{"formula": "Ga2Ti2O7", "sg": "P21/c", "case": "(010) surface, 4.9 Å film", "xc": "HSEsol", "calculated direct band gap [eV]": 4.579}